Computed values

## LiFeSi2O6 (C2/c), (110) surface, 12.6 Å film
r²SCAN results
remark: not the ground state
net magnetic moment μ: 0.50 μ_B/atom

## indium aluminum antimonide InAl₉Sb₁₀ (P1), neutral missing Sb atom (site 3 of 10), 40 atoms/cell
HSE results
calculated electronic gap between occupied and empty levels: 0.000 eV

## Y₈PtSe₃S₄ (R3̄m), neutral S-on-Se antisite, 32 atoms/cell
HSEsol results
density of states N(E) averaged over approximately EF ± 0.4 eV: 0.385 states/eV per atom

## Rh₃NiGa₂ intermetallic (P3̄m1), (112̄0)-oriented surface, film 6.3 angstroms in thickness
r2SCAN+rVV10 results
net magnetic moment μ: 0.33 μ_B/atom

## hafnium zirconium nitride Hf₂Zr₂N₃ (C2/m)
HSE12s+SOC results
calculated energy gap: 0.00 eV

## K4Ru2OCl10 (I4/mmm), Te substituting for Cl (1-fold site), 1 in 20
BEEF-vdW results
net magnetic moment of the simulation cell (spin only): 1 μ_B
maximum site-projected spin moment: 0.750 μ_B

## Pb₄Sn₄Se₃Te₅ (Cm), substitutional Bi impurity at the Pb site (site 1 of 3), 1/8 substitution
HSE results
calculated maximum gap around the Fermi energy: 0.345 eV
calculated electronic gap between occupied and empty levels: 0.000 eV

## YAuBi2 (P4/nmm), (101) surface, 8.3 Å film
r²SCAN results
work function Φ: 4.18 eV

## lithium tetraselenophosphate (Li₃PSe₄) (Pmn2₁)
r²SCAN results
atomic volume: 23.2 Å³/atom

## sodium thallium iodide Na₄TlI₅ (Immm), (010)-oriented surface, film 13.2 angstroms in thickness
MS-B86bl results
remark: doubtful: it includes the strain energy of another functional's geometry
surface energy γ: 0.03 J m⁻²

## strontium molybdenum aluminum oxide Sr₄MoAlO₈ (Cmmm), neutral missing O atom (next to 1 Al), 28 atoms/cell
r²SCAN results
remark: doubtful: the result may have an error that comes from the set-up or the analysis
mean radial shift ⟨Δr⟩ of the defect's first neighbours (negative if inward): 0.301 Å

## Au₃Zn₁₃ intermetallic (Amm2), neutral missing Zn atom (site 1 of 7), 32-atom supercell, Zn-rich conditions
r2SCAN+SOC results
remark: doubtful: it includes the strain energy of another functional's geometry
ΔEf: 0.15 eV